DFT results

Q: What does optB88-vdW give for rock-salt TiC (Fm-3m) ([110] axis strained uniaxially by -1%)?
A: The calculated energy band gap is 0.00 eV.